First-principles data

Compound & Theory & r2SCAN-calculated adsorption energy E_ads for H2O [eV] \\
\hline
chalcopyrite magnesium germanium diarsenide & r2SCAN & -1.35 \\